Simulation summary

At the DFT-HSE06 level, Fe2TmSi2 in I4/mmm, tetragonal shows a density of states N(E) averaged over approximately EF ± 0.2 eV of 0.205 states/eV per atom, a spin polarization near EF of 2.83 % and a highest spin moment of any atom of 1.970 μB.